vdW-DF-cx run on TaPtSe₃Te (No. 8), under biaxial strain of -2.4% in the (100) plane finished: average volume per atom = 23 Å3/atom
r2SCAN+rVV10 run on InAlSb₂ (No. 156), under biaxial strain of -1.5% in the (0001) plane finished: average volume per atom = 31 Å3/atom
HSE06 run on Cu₆SnWSe₇S (No. 160) finished: average volume per atom = 22 Å3/atom
MS-B86bl run on In₃GaNAs₃ (No. 156) finished: average volume per atom = 24 Å3/atom
r2SCAN+rVV10 run on HfTi₂Ag₂NiAl₃ (No. 38) finished: average volume per atom = 16 Å3/atom
PBEsol run on YScCdAg (No. 216) finished: average volume per atom = 22 Å3/atom
PET-OMAD-S (machine-learned potential) run on BaRh2P2 (I4/mmm) finished: average volume per atom = 19 Å3/atom
HISS run on Ce₂TiAlO₆ (No. 148) finished: average volume per atom = 11 Å3/atom